crystal & symmetry & functional & hyperbolic spectral bandwidth Δ(ħω) [eV] & avg. Im ε_inter for λ from 800 to 2500 nm \\
\hline
LaMgAl3 & I-4m2 & r²SCAN & 0.00 & 37 \\